Si8CGe7 (Pmm2), neutral Ge vacancy (site 3 of 5), 32-atom cell, from the pure elements by PBEsol -> formation energy 2.40 eV
ZrSn4S4Se6 (P3m1) by r2SCAN+D3(BJ) -> lattice constant a 3.756 Å, lattice constant c 30.50 Å
Co2Pt3Ni4 (C2/m), (001) surface, 11.1 Å film by r2SCAN+rVV10 -> magnetic moment 0.94 μB per atom
CsCuSe (Cmcm), neutral selenium-site vacancy (V_Se), 36 atoms per supercell, pure elements as reference by MACE-MPA-0+D3(BJ) (machine-learned potential) -> formation energy 3.35 eV
(110) Fr2NbBr6 surface (Fm-3m), slab thickness = 15.2 Å by r2SCAN -> density of states within about 0.2 eV of the Fermi level 1.405 states/eV per atom
Nb3Rh (Pm-3n), tantalum substitutional on niobium (Ta_Nb), 1-in-24 replacement by r2SCAN+SOC -> substitution energy -0.07 eV
HfZr3Ti4N4 (Pm), neutral Zr interstitial, 24-atom cell by HSE06 (remark: doubtful: the average over energy may be far from the value at the Fermi level itself, and can even change the other way) -> density of states within about 0.4 eV of the Fermi level 0.339 states/eV per atom
Fe3Co3Ga2 (Pmmm) by vdW-DF -> density of states within about 0.4 eV of the Fermi level 0.773 states/eV per atom, spin polarisation near the Fermi level -29.34 %, largest spin moment on one atom 2.721 μB
Ti5Al (Cmmm) by r2SCAN -> density of states within about 0.4 eV of the Fermi level 1.179 states/eV per atom
TlHgInBr3Cl3 (P1) by PBEsol (remark: doubtful: two programs disagree under PBEsol) -> electron effective mass 0.78 electron masses
Cd5STeSe3 (Pm) by Stillinger-Weber (force field) -> shear modulus (Hill average) 29.40 GPa, Young's modulus (Hill average) 74.24 GPa, highest zone-centre vibration of the computed cell 351.8 cm⁻¹, energy of mixing from Cd5STe4 and Cd5SSe4 in the Cm structure 7.806 meV/atom, Poisson's ratio (Hill average) 0.263, longitudinal speed of sound in a polycrystal 4.026 km/s
MgSc5Ir4 (P4/mmm) by PET-MAD-S 1.6 (machine-learned potential) -> volume 18.2 Å³ per atom
Zr4CrZn3 (P4/mmm) by r2SCAN -> density of states within about 0.2 eV of the Fermi level 0.737 states/eV per atom, shear modulus (Hill average) 42.54 GPa, Young's modulus (Hill average) 113.9 GPa, elastic constant C11 173.9 GPa, elastic constant C12 91.04 GPa, elastic constant C13 96.82 GPa
(110) Zr3ZnO surface (Cmcm), slab thickness = 12.9 Å by BEEF-vdW -> work function 3.62 eV
wurtzite InN (P63mc), hafnium substitutional on indium (Hf_In), 1-in-18 replacement by HSE06 -> theoretical widest gap near the Fermi level 0.796 eV, theoretical gap between filled and empty levels 0.000 eV; vs observed: undoped InN (P63mc): band gap = 0.7 eV (approximate)
Sr3Au2Al7 (C2/m), indium substitutional on aluminum (In_Al) (7-fold site), 1-in-21 replacement by SG4 (remark: doubtful: it includes the strain energy of another functional's geometry) -> substitution energy 0.04 eV
(11-20) YScAu2Ga2 surface (P-3m1), slab thickness = 4.4 Å by HISS -> density of states within about 0.2 eV of the Fermi level 0.543 states/eV per atom
ordered Sr0.2Ca0.8S (C2/m) by HSE06 -> theoretical band gap 3.42 eV
Ba2LaPd4Sn3 (P-4m2) by HSE03 -> density of states within about 0.4 eV of the Fermi level 0.520 states/eV per atom
(101) MgSc4Al5 surface (P4/mmm), slab thickness = 9.3 Å by SOGGA -> density of states within about 0.2 eV of the Fermi level 0.887 states/eV per atom
stannite Cu2HgSnSe4 (I-42m), Mn substituting for Cu, 1 in 8 by r2SCAN+rVV10 (remark: doubtful: the moment doesn't fit the electron count, so bands are partly filled on this k-mesh) -> net spin moment of the cell 4.463 μB, largest spin moment on one atom 4.349 μB
(001) Nb6Mo5Pt surface (Immm), slab thickness = 13.5 Å by PBEsol -> work function 4.68 eV
Ti3Ga (Pm-3m) by r2SCAN -> lattice constant a 4.007 Å, density 5.507 g/cm³, mean distance to the nearest neighbour 2.833 Å, shortest distance between two atoms 2.833 Å
Sn4PtS9Se (Cm), isolated sheet, 1L nanosheet by r2SCAN+D3(BJ) -> theoretical smallest direct gap 1.863 eV